DFT results

Within r2SCAN+D3(BJ), the (110) surface of HfZr3NbN5 (space group I4mm) (4.5 Å film) is found to have a DOS near EF (about ±0.2 eV) of 0.465 states/eV per atom.
Within WC, Mo2SeTe3 (space group P2/m) is found to have an average electron effective mass of 0.55 mₑ.
WTiZrSi2 (space group Cmmm) was studied in HSE03, where its computed band gap equals 0.00 eV.
Within r²SCAN, the (110) face of Ga2Ag7Au2 (space group C2/m) (4.6 Å film) is found to have a work function Φ of 4.34 eV.
GaAlNiIr2Zr3Mg (space group Pm) was studied in SevenNet-0 (machine-learned potential), where its E_f equals -0.70 eV/atom.
A neutral B_i center in AlCo3Sc2 (space group R-3m) (24-atom cell) was studied in r²SCAN, where its maximum displacement of a host atom from its unrelaxed position equals 0.630 angstrom.
The (001) face of Pt8Ta (space group I4/mmm) (5.9 Å film) was studied in SG4 (remark: doubtful: it includes the strain energy of another functional's geometry), where its surface energy σ equals 2.61 J/m2.
The (010) face of Sn2In2Sr3 (space group Immm) (9.8 Å film) was studied in r²SCAN, where its DOS near EF (about ±0.2 eV) equals 0.505 states/eV per atom.
Within HSE06+D3(BJ), Hf2TiTe6 (space group P-31m) (remark: doubtful: it includes the strain energy of another functional's geometry) is found to have a formation energy referenced to the P-3m1 phases of TiTe2 and HfTe2 of 12.29 meV per atom.
Within PET-MAD-S 1.6 (machine-learned potential), a Cu_Zn center in InZnAuSc (space group F-43m) (1 in 8) is found to have a substitution energy of -0.03 eV.
Within HSE, a P_Se center (4-fold site) in Chevrel-phase Mo6LaSe8 (1 in 16) is found to have a DOS near EF (about ±0.4 eV) of 0.247 states/eV per atom.
A (001) film of Y5AuTe4 (about 9 Å thick (on the ordered crystal's own axes), with In for the outermost Y) was studied in GGA-PBEsol, where its DOS near EF (about ±0.2 eV) equals 0.402 states/eV per atom.
SrOs2O6 (space group P-31m) was studied in r2SCAN+D3(BJ), where its mean atomic volume equals 13.7 A^3/atom.
Within r²SCAN, RuVO3 (space group P-1) is found to have a magnetic moment per atom of 0.20 μB/atom.
A neutral V_Al center (site 4 of 4) in Al5Mn (space group P2_1/m) (36-atom cell) was studied in GGA-PBEsol, where its DOS near EF (about ±0.4 eV) equals 0.584 states/eV per atom, its spin polarization around the Fermi energy equals -12.18 %, its total magnetization of the cell equals 2.455 μB and its largest single-site spin moment (m_max) equals 1.373 μB.
Within SOGGA, Zn6AuMn (space group P4/mmm) (remark: doubtful) is found to have a spin polarization around the Fermi energy of -25.37 %.